Computed values

Within PBE0-D3(BJ)/SMD//B3LYP-D4, the aqueous Ge(OH)F₂-OGe(OH)₃ + H₃PO₄ reaction (Ge–O cleavage, GeO₂ cluster model) (3 further explicit waters, etchant at 1 mol/L, associative path) (remark: this method missed its lab check) is found to have a Gibbs free energy of the fourth intermediate (adduct) relative to the separated reactants at 25 °C of -3.2 kJ mol⁻¹.

Within ωB97M-V/SMD//B3LYP-D4, the aqueous cleavage of the Si-N bond of Si(NH2)2(OH)-NHSiH3 (a cluster model of silicon nitride) by H3PO4 (4 further explicit waters, etchant at 1 mol/L, associative path) (remark: this method missed its lab check) is found to have a Gibbs free energy of the fourth intermediate (adduct) relative to the separated reactants at 25 °C of -43.2 kJ mol⁻¹, a free energy ΔG of the fifth activated complex (2 hydrogen transfers) relative to the separate reactants at 25 °C of -25.5 kJ mol⁻¹, a free-energy difference at 25 °C (fifth intermediate, an adduct, minus separated reactants) of -77.0 kJ mol⁻¹, a ΔG(isolated reactants → TS6) at 25 °C with the Si-N bond breaking in TS6 of -51.9 kJ mol⁻¹ and a free energy of the product complex with respect to the isolated reactants at 25 °C of -98.0 kJ mol⁻¹.